| Compound | Symmetry | Case | experiment | Theory | Remark | Energy of formation [eV per atom] |
|---|---|---|---|---|---|---|
| Sn4Ni3 | C2/m, monoclinic | - | formation enthalpy -168 kJ/mol (298 K) | DFT (PBEsol) | - | -0.30 |
| Ga3NPAs | Cm, monoclinic | - | - | DFT (PBEsol) | - | -0.30 |
| PtPdBr4 | - | ultrathin sheet | - | r²SCAN+D3(BJ)-ATM+SOC | doubtful: it includes the strain energy of another functional's geometry | -0.42 |
| SiAs | - | sheet | - | DFT (PBE) | - | -0.09 |
| Sn3Si4Ge7 | R3m, rhombohedral | - | - | SCAN | - | 0.10 |
| Al2InScO6 | Cm, monoclinic | - | - | MACE-MPA-0 (machine-learned potential) | - | -2.78 |
| In6As3SbP2 | P31m, trigonal | - | - | AM05 | doubtful: it includes the strain energy of another functional's geometry | -0.19 |
| AlInO3 | R3c, rhombohedral | - | - | DFT (PBEsol) | - | -2.31 |
| AlGa5Sb4As2 | C2, monoclinic | - | - | r2SCAN meta-GGA | - | -0.30 |
| Al3In2B3N8 | Pm, monoclinic | - | - | PET-OMAD-S (machine-learned potential) | - | -0.74 |
| Ga2In3P5 | Imm2, orthorhombic | - | - | DFT (PBE) | - | -0.29 |
| Al2In2PAs3 | Cm, monoclinic | - | - | PBEsol+D3 | doubtful: it includes the strain energy of another functional's geometry | -0.31 |